Calculated properties

vdW-DF2 gives GeLaNi2Sb [#129] an electronic DOS in a window of about ±0.4 eV centered on the Fermi energy of 0.538 states/eV per atom.
r2SCAN predicts that Co3CuNi4 [#10] has an electronic DOS in a window of about ±0.4 eV centered on the Fermi energy of 0.970 states/eV per atom, an electron spin polarization in an energy window around E_F of -74.72 % and a highest spin magnetic moment among all atomic sites of 1.977 Bohr magnetons.
optB86b-vdW gives Cu4Ni5Pd3Sn4 [#47] (remark: doubtful: it includes the strain energy of another functional's geometry) a formation energy per atom of -0.18 eV/atom.
r2SCAN+SOC gives a (0 1 0) slab of IrScY [#62] (d_slab = 12.7 Å) a specific surface energy of 1.30 J/m2.
LDA gives BaIrO6Rh [#149] (remark: doubtful: the average over energy may be far from the value at the Fermi level itself, and can even change the other way) an electronic DOS in a window of about ±0.4 eV centered on the Fermi energy of 0.651 states/eV per atom.
vdW-DF-C09 gives KLiCdO2 [C2/m] an electron band mass of 0.37 mₑ.
r2SCAN+rVV10 gives a substitutional Te dopant (site 2 of 2) in 4H-Ge (1 out of 72) (remark: doubtful) a ΔE_sub of 1.64 eV.
r2SCAN gives the neutral Mg vacancy (12-fold site) in In2Mg6Zn [#189] (relative to the pure elements, supercell of 27 atoms) a ΔE_f of 0.92 eV.